First-principles data

Within r²SCAN+rVV10, tetragonal (P42/nmc) HfO2 (clamped to the polar phase's (011) plane at -1% biaxial strain, in its own lowest orientation) (remark: the tetragonal cell is distorted, and is tetragonal only on average) is found to have an ECN of Hf of 6.4, an average first-shell bond length of Hf of 2.128 Å, an ECN of O of 3.2 and an average first-shell bond length of O of 2.129 Å.

monoclinic P21/c Hf0.5Zr0.5O2 (in-plane lattice fixed to the polar phase's (011) plane at -3% biaxial strain, most stable orientation of this phase, one Hf16Zr16O64 special quasirandom structure) was studied in r²SCAN+rVV10, where its ECN of Hf equals 6.6, its average first-shell bond length of Hf equals 2.125 Å, its ECN of Zr equals 6.6, its average first-shell bond length of Zr equals 2.136 Å, its ECN of O equals 3.4 and its average first-shell bond length of O equals 2.133 Å.